DFT results

O/Cu(111) at +5% strain was studied in RPA (VASP, free layers: 2, k points: 16, layers: 4), where its O adsorption energy at 1/4 ML equals -1.86 eV.
Within PET-MAD (a learned potential), O/Sc(0001) at -2% strain is found to have a O adsorption energy at 1/4 ML of -7.54 eV, a O adsorption energy from 1/4 to 1/2 ML of -7.17 eV, a O adsorption energy from 1/2 to 1 ML of -7.17 eV and a upright O vibration at 1/4 ML of 408 cm⁻¹.